crystal & symmetry & case & theory & remark & result \\
\hline
gaseous RuH(PF3)4 & - & - & ωB97X-D3(BJ) & - & dipole moment 0.43 D \\
gaseous Hf(allyl)(NMe2)3⁻ & - & doublet, anion of: (allyl)tris(dimethylamido)hafnium & ωB97X-D3(BJ) & - & zero-point energy 8.410 eV \\
reaction HfH(cyclo[CCHCHCHCH])Cp(NH)Cl* → HfHCp(NH)Cl* + cyclo[CCHCHCHCH]* on Hf/N-terminated HfN(100) & - & - & r²SCAN+rVV10//rev-vdW-DF2 & the same calculation in rev-vdW-DF2 missed its lab check; the saddle has no imaginary mode on a rigid slab & activation barrier from the adsorbed reactant 1.74 eV \\
β-Si$_{3}$N$_{4}$(0001) slab with 6.0 NH$_{2}$ and 6.0 NH surface sites per nm² & - & reaction N-Zr(NH2)(NMe2)2* + NH3 → N-Zr(NH2)2(NMe2)* + HNMe2 (co-reactant's ligand exchange; following N-H* + Zr(NMe2)4 → N-Zr(NMe2)3* + HNMe2 and then N-Zr(NMe2)3* + NH3 → N-Zr(NH2)(NMe2)2* + HNMe2; the grafted Zr is bonded to one NH and one NH2 of the surface), 1.50 nm² surface cell & r²SCAN+rVV10 & - & H-N distance at the transition state (a bond that the reaction forms) 1.31 Å; Zr-N distance at the transition state (a bond that the reaction forms) 2.33 Å; N-H distance at the transition state (a bond that the reaction breaks) 1.29 Å; Zr-N distance at the transition state (a bond that the reaction breaks) 2.27 Å; lower bound on the transition state's imaginary frequency 1163 cm-1 \\
Zn diffusion in bulk hcp Ru & - & - & RPBE & the same calculation in r2SCAN missed its lab check & migration barrier of the pair of substitutional Zn and a vacancy on Ru sites 2.02 eV \\
CHCN* → CH* + CN* on Al/Ru-terminated RuAl(110) & - & - & rev-vdW-DF2 & - & C-C distance in the transition state (breaking bond) 1.84 Å; magnitude of the transition state's imaginary frequency (rigid slab) 495 cm-1; net Bader charge on the adsorbate in the transition state -1.56 e; zero-point correction to the forward barrier -0.05 eV \\
alpha-cristobalite SiO$_{2}$ (101) surface carrying 4.9 × 10¹⁴ single silanols/cm² & - & band of the bend of OH bonded to Si (mixed with the Si-O stretch of OH bonded to Si; the higher in wavenumber of 2 such; one mode per cell) at the reacting site before the step O-HfCl3* + HCOOH → O-HfCl2(O2CH)* + HCl (earlier: HfCl4 binds at O-H and loses Cl as HCl), 1.6 nm² supercell & rev-vdW-DF2 & such values missed their lab check in r2SCAN+rVV10 & harmonic wavenumber 895 cm-1 \\
monoclinic hafnium oxide & - & S$_{\mathrm{O}}$-Sn$_{\mathrm{Hf}}$ complex, q = -1, S = 1/2, 3-fold coordinated O site with a mean Hf–O distance of 2.08 Å, approximate C1 symmetry & PBEsol on HSE06 geometries & this charge is never the stable one & net spin on all the Hf atoms 0.14 electrons; net spin on all the O atoms 0.41 electrons; net spin on all the S atoms 0.15 electrons; net spin on all the Sn atoms 0.30 electrons \\
SiH$_{2}$Cl$_{2}$* on CsCl-structured RuSi(110), Ru/Si-terminated, precovered with 7.2 Cl nm⁻² & - & 0.97 nm² surface supercell & r²SCAN+rVV10//rev-vdW-DF2 & the same calculation in rev-vdW-DF2 missed its lab check on clean surfaces; the layer rearranges into a higher form than its reference, and a lower one may exist & adsorption energy (negative if bound) -0.66 eV \\
niobium-doped 2H-MoTe$_{2}$ (P63/mmc) at a doping level of 5.4×10²⁰ atoms/cm³ (4.17% Mo-site substitution) & - & layered bulk crystal, periodic neutral dopants, pristine r2SCAN+rVV10 cell, no SOC & r²SCAN on r²SCAN+rVV10 geometries & not checked against measurements & number of free holes per dopant 1 \\
Cl-precovered Ir(111) (7.8 Cl per nm²) with adsorbed N$_{2}$O & - & 1.03 nm² surface supercell & r²SCAN+rVV10//rev-vdW-DF2 & the search may have missed a lower arrangement of the layer; a rough estimate, and no saddle & energy to press the molecule through the layer, relative to the gas 0.10 eV \\
amorphous In-Ga-Zn oxide (In:Ga:Zn = 2:3:1) & - & 102 O atoms, defect-free, quenched sample 8 & DFT (r2SCAN) & not checked against measurements; a learned potential made the glass & standard deviation over atoms of the initial-state O 1s shift 0.38 eV; lowest initial-state O 1s binding-energy shift (relative to their mean) -0.98 eV; highest initial-state O 1s binding-energy shift (relative to their mean) 0.98 eV \\
unsupported ($\bar{1}$11) nanosheet comprising 6 cationic layers of m-HfO$_{2}$ (P21/c) & - & 2 H$_{2}$O adsorbed per face, 2 Gd for Hf and 1 O vacancy per 44 Å² cell, dopants in the middle layers & one-shot HSE06 on r²SCAN+rVV10 orbitals and geometries & not checked against measurements & solution energy (taking up bixbyite Gd2O3 and giving off monoclinic HfO2) 0.798 eV per Gd \\
Hf$_{0.75}$Zr$_{0.25}$O$_{2}$ in the orthorhombic Pbcn structure with 6.25% Ge substitution on the cation sublattice & - & fully relaxed Hf$_{23}$Zr$_{7}$Ge$_{2}$O$_{64}$ supercell, one special quasi-random structure & HSE06 on r²SCAN+rVV10 geometries & not checked against measurements & energy relative to the polar Pca21 phase -18.5 meV per formula unit \\
reaction Rh(Me-amd)(CO)2* + H* → Rh(CO)2* + HMe-amd* on Rh(111) precovered with 10.2 H per nm² & - & 1.57 nm² cell, HMe-amd: N,N'-dimethylacetamidine, Me-amd: N,N'-dimethylacetamidinate & optB88-vdW//rev-vdW-DF2 & the same calculation in rev-vdW-DF2 missed its lab check on clean surfaces' barriers; the barrier may be far too high, as the path may not begin at the reactant's lowest pose; DFT didn't follow the whole path; the clean surface's cell may differ in width & energy of the transition state less that on the clean surface, both relative to the gas 0.45 eV \\
gaseous EtCpH & - & name: 1-ethylcyclopentadiene & binary-encounter-Bethe (BEB) theory on G0W0 levels//ωB97X-D3(BJ) & not checked against measurements & total electron-impact ionization cross section at 70 eV 18.4 Å²; total electron-impact ionization cross section at 100 eV 17.7 Å²; total electron-impact ionization cross section at 200 eV 13.9 Å²; total electron-impact ionization cross section at 500 eV 8.07 Å²; total electron-impact ionization cross section at 1000 eV 4.87 Å² \\
(0001)-oriented α-Al$_{2}$O$_{3}$ with its surface hydroxylated to 15.3 bridging OH per nm² & - & V atom (in C6H14O3V; bonded to 3 O, and to O of the surface) of the adsorbed product of the step O-H* + VO(OiPr)3 → O-VO(OiPr)2* + iPrOH, adsorption density 0.73 nm⁻² & PBEsol ΔSCF on r²SCAN+rVV10 geometries & its lab check passed, but had no case like this; its calibration, in a metal, may not carry over; the product may have lower forms; less sure, as electrons probably drifted into a level that the hole pulls down; less sure for a transition metal in a compound & core-level V 2p3/2 binding energy (from the vacuum level of the adsorbate-free surface, calibrated to one measured line) 520.71 eV \\
outward diffusion of Cl at the Si-terminated C49-TiSi$_{2}$(021) surface & - & axes a < c < b, 1.2 Cl atoms/nm², from its most stable site up to 2.37 Å deep to that on the surface & rev-vdW-DF2 & not checked against measurements; the real surface would probably be partly covered by its own adatoms; metastable, as a structure with a displaced host atom lies over 1 eV lower; the saddle leads to a state with a displaced host atom; not the effective barrier, as the route passes a lower minimum that would trap the atom & energy of the saddle point relative to the starting site (without zero-point energy) 0.01 eV \\
an O vacancy near the interface of amorphous La2O3 on amorphous SiO2 & - & 0.3 Å into the amorphous SiO2 from interface 1, at a site bonded to 2 La + 1 Si & hybrid DFT (HSE06) & one site in one model & net spin moment (charge state 0) 0.00 μB; shortest distance across the vacancy, Si-La (charge state 0) 3.26 Å \\
silicon carbide & P6$_{3}$mc & interstitial Li at the core of the basal 90° Shockley partial dislocation with C core atoms, 4H polytype, Burgers vector 1/3⟨1-100⟩, line along ⟨11-20⟩, glide plane (0001), core structure: glide set, with the double-period reconstruction, one defect per 12.3 Å of line & DFT (r2SCAN) & this method missed its lab check in Si & binding energy to the dislocation (positive if they attract, Fermi level 0.48 eV above the valence band) 0.87 eV; binding energy to the dislocation (positive if they attract, Fermi level 2.4 eV above the valence band) 1.50 eV \\
Cu thermal ALD process [CuI]3/O$_{2}$/NH$_{3}$ on Cu(111) & - & doses: 10 Pa for 2 s then 100 Pa for 10 s then 100 Pa for 10 s, with 5 s purges & a mean-field microkinetic model on RPBE//rev-vdW-DF2 (worse than guessing on published processes) & this model missed its lab check; growth may be false or begin too cold, as the functionals may put it too far downhill; saturation is unsure, as dense layers rebuild the surface & lowest temperature of the ALD window (scanned from 50 to 400 °C) 300 °C; highest temperature of the ALD window (scanned from 50 to 400 °C) 325 °C \\
Si-O bond breaking by HF(aq) in SiO$_{2}$ modeled as a Si(OH)F$_{2}$-OSiH$_{3}$ cluster & - & 6 additional explicit H₂O, etchant at 1 mol L⁻¹, associative reaction path & PBE0-D3(BJ)/SMD//B3LYP-D4 & this method missed its lab check & Gibbs energy barrier at 25 °C (largest rise from the reactants or any minimum reached first) 42.7 kJ/mol; log10 of the Eyring rate per bond in s⁻¹ (25 °C, 1 mol/L of etchant) 5.3 \\
diamond cubic silicon & - & As$_{\mathrm{Si}}$-Cl$_{\mathrm{i}}$ complex, N↑ − N↓ equivalent to 0 μB at q = +2 and 1 μB at q = +1 & DD-r²SCAN & one charge is never the lowest (negative U); the pair isn't bound at some charges; from an extrapolated curve; such barriers missed their lab check, and real ones can be far lower & classical capture barrier from the configuration-coordinate curves (hole capture at charge +1) 0.06 eV \\
a-In–Ga–Zn–O with cation ratio In:Ga:Zn = 2:1:2 & - & In atom (neighbours O at 2.05, 2.08, 2.18 and 2.24 Å; H at 2.23 Å; nearest metal In at 3.13 Å; 1.89 Å from the defect) at an O vacancy with one H 3.6 Å away (charge 0; as H on metal; the missing O was bonded to 1 In, 1 Ga and 1 Zn; the metals nearest to the vacant site are In at 1.9 Å, In at 2.0 Å, In at 2.1 Å, In at 3.3 Å and In at 3.8 Å) & HSE06 on r²SCAN geometries & a learned potential made the glass; this form is never the stable one in HSE06 & net s spin on the atom (in its PAW sphere) 0.029 electrons; net p spin on the atom (in its PAW sphere) 0.041 electrons; net d spin on the atom (in its PAW sphere) 0.019 electrons \\